Simulation summary

r2SCAN+rVV10 predicts that the (010) ErNaCl4 surface (P2/c) has a CO adsorption energy with the functional used in this calculation of -0.31 eV.
r2SCAN+rVV10 gives the (11-1) HoNaCl4 surface (P-1) a CO adsorption energy with the functional used in this calculation of -0.52 eV.